Calculations on Pa3Pd2Si4 (space group C2/m) with r2SCAN yield a mean Bader effective charge Q_B of Pa of 1.66 e, a mean Bader effective charge Q_B of Pd of -1.29 e and a mean Bader effective charge Q_B of Si of -0.60 e.